At the r²SCAN level, the (100) surface plane of tetragonal cesium potassium sulfide CsKS (No. 129) (7.6 Å thin film) shows an ionization potential (IP) of 2.98 eV.
At the r²SCAN level, Zn-site Ta in hexagonal zinc(II) selenide (1 of 24 replaced) (remark: doubtful: the moment doesn't fit the electron count, so bands are partly filled on this k-mesh) shows a calculated width of the largest electronic gap close to EF of 1.376 eV and a calculated HOMO-LUMO gap of 0.000 eV. When undoped ZnSe (wurtzite, P63mc) is measured, the band gap is 2.79 eV (300 K, direct).
According to B1WC, As-site Bi (site 1 of 3) in rhombohedral Ga₅PAs₃Sb (No. 160) (1 of 12 replaced) has a calculated width of the largest electronic gap close to EF of 0.415 eV and a calculated HOMO-LUMO gap of 0.415 eV.
At the r²SCAN level, a neutral Bi-on-Sb antisite defect (site 1 of 2) in tetragonal strontium bismuth antimonide Sr₈BiSb₅ (No. 82) (28 atoms/cell) shows a density of states within about 0.4 eV of the Fermi energy of 0.732 states/eV per atom.
At the PBEsol level, a neutral Ag vacancy in ScAgZn2 (Fm-3m) (32-atom cell) shows a density of states within about 0.4 eV of the Fermi energy of 0.432 states/eV per atom.
According to r²SCAN, the (101̄1) surface plane of rhombohedral V-Cr-Al compound V₃Cr₂Al₂ (No. 166) (14.3 Å thin film) (remark: doubtful) has a mean NN distance of 2.523 Å, a film thickness (nucleus to nucleus) of 13.68 Å and a minimum nearest-neighbour distance of 2.435 Å.
At the PBEsol level, neutral Cu in an interstitial position in trigonal barium hafnium manganese oxide Ba₃Hf₂MnO₉ (No. 164) (30 atoms/cell) shows a maximum host-atom displacement of 0.499 Å.
At the PBEsol+D3 level, a sheet of 4H-PbI2 (P63mc) (3 layers) shows an ionization potential (IP) of 6.05 eV.
According to r²SCAN, a neutral Nb-on-Ta antisite (site 2 of 2) in Ta2NbWSi8 (P2/m) (24-atom cell) has a mean outward displacement of first-shell atoms from the defect site of 0.000 Å and a maximum host-atom displacement of 0.002 Å.
At the HSE06 level, the (112̄0) surface plane of hexagonal SrHOI (No. 186) (8.4 Å thin film) shows an ionization potential (IP) of 6.48 eV.
At the r²SCAN level, As-site C (site 1 of 2) in triclinic CaAsSe₃ (No. 1) (1 of 6 replaced) shows a total spin moment ms of the cell of 0.999 μB and a maximum site-projected spin moment of 0.250 μB.
According to r2SCAN+D3(BJ), the (112̄0) surface plane of δ-Pd₂Al₃ (No. 164) (4.2 Å thin film) has a calculated bandgap of 0.00 eV.
According to PBEsol, the (010) surface plane of monoclinic niobium vanadium antimonide NbVSb₄ (No. 8) (3.6 Å thin film) has a γ_surf of 1.16 J/m².
At the HSE06 level, a neutral Ni vacancy (site 5 of 5) in MnNi14As (P4/mmm) (32-atom cell) shows a total spin moment ms of the cell of 28.04 μB and a maximum site-projected spin moment of 3.996 μB.
According to PBEsol, the (100) surface plane of tetragonal Y-In compound YIn₆ (No. 125) (9.8 Å thin film) has a γ_surf of 0.76 J/m².
At the r²SCAN level, monoclinic Ti-Ag compound Ti₂Ag (No. 10) shows a density of states within about 0.4 eV of the Fermi energy of 0.953 states/eV per atom, a spin polarization around the Fermi energy of 19.59 % and a maximum site-projected spin moment of 0.975 μB.
According to HSEsol+SOC, a (100) slab of Sr-Ag-In compound SrAg₅In (≈7 Å thick, Ag → Au substitution at the outermost Ag sites) has a density of states within about 0.2 eV of the Fermi energy of 0.286 states/eV per atom.
According to vdW-DF-C09, trigonal SiBiTe₃ (No. 162) has a mh* (harmonic average over directions) of 0.222 m0.
According to r²SCAN, tetragonal Zr-Nb-Ga compound ZrNbGa (No. 139) has a density of states within about 0.4 eV of the Fermi energy of 0.751 states/eV per atom.
According to r2SCAN+SOC, Ge-site Si (site 4 of 4) in monoclinic tin germanide SnGe (No. 8) (1 of 16 replaced) has a density of states within about 0.4 eV of the Fermi energy of 0.107 states/eV per atom.
According to HISS, orthorhombic titanium zinc nitride Ti₄ZnN₂ (No. 63) has a density of states within about 0.4 eV of the Fermi energy of 0.304 states/eV per atom.
According to PET-OMat-S (machine-learned potential), tetragonal Nb-Ru compound Nb₅Ru (No. 123) has a lowest ω_opt(Γ) (< 0 if imaginary) of 75.45 cm⁻¹.
According to PBEsol, the (010) surface plane of monoclinic Sr-In-Ga compound Sr₃In₄Ga₂ (No. 12) (9.7 Å thin film) has a density of states within about 0.2 eV of the Fermi energy of 0.659 states/eV per atom.
According to r2SCAN+rVV10, the (112̄0) surface plane of trigonal hafnium nickel arsenide HfNi₂As₂ (No. 164) (7.9 Å thin film) has a density of states within about 0.2 eV of the Fermi energy of 0.577 states/eV per atom.